Crystal & Symmetry & Functional & Volume [Å³/atom] \\
\hline
Mg4ZnSe5 & Cmc21 & r²SCAN+rVV10 & 25.3 \\
tetragonal Ca1 Cu6 Ge2 & P4/mmm, #123 & DFT (r2SCAN) & 14.7 \\
rhombohedral Pt3 Se2 & R32, #155 & DFT (r2SCAN) & 18.8 \\
Mn2AlSi & I4/mmm & DFT (r2SCAN) & 12.9 \\
monoclinic C1 Cr1 V3 & C2/m, #12 & DFT (r2SCAN) & 11.6 \\
Sm6OsO12 & R-3 & DFT (r2SCAN) & 14.5 \\
hexagonal Co2 In9 Sr1 & P6/mmm, #191 & DFT (r2SCAN) & 23.2 \\
tetragonal Ca3 Ga2 Ge2 O12 Si1 & I4_1/acd, #142 & hybrid DFT (HSE06) & 11.2 \\